Simulation summary

Q: What does PBE give for B2 RuAl in Pm-3m?
A: The density of states within about 0.2 eV of the Fermi level is 0.813 states/eV per atom and the mean Fermi velocity is 5.455 10⁵ m/s.

Task: estimate the r2SCAN+D3(BJ)-ATM result for Ag1 Hg2 In1 Y4 in R-3m.
Answer: density of states within about 0.2 eV of the Fermi level 0.747 states/eV per atom

Task: estimate the PBE result for WRuO4 in Cmmm (-0.75% biaxial strain in the (100) plane).
Answer: density of states within about 0.2 eV of the Fermi level 0.485 states/eV per atom, energy relative to the unstrained cell 2.540 meV/atom and mean in-plane stress, positive in tension -4.489 GPa

Q: What does PBE give for A15 V$_3$Pt in Pm-3n (uniaxial strain ∥ [001]: +3%, transverse dimensions constant)?
A: The density of states within about 0.2 eV of the Fermi level is 1.423 states/eV per atom, the energy relative to the unstrained cell is 14.27 meV/atom and the uniaxial stress, positive in tension is 10.80 GPa.